rock-salt calcium sulfide
functional: r2SCAN
ΔH_f: -2.46 eV/atom
experiment: formation enthalpy = -473.2 kJ/mol (298 K)

WSnBa₂O₆ (space group R3)
functional: r2SCAN
net magnetization: 0.00 μB per atom

Y4BiO4Te (space group P4/mmm), (001) surface
functional: r2SCAN
surface energy σ: 0.70 J/m2

nitrogen trifluoride (NF₃) (space group P6₃), (20-23) face
functional: r²SCAN+rVV10
surface energy σ: 0.09 J/m2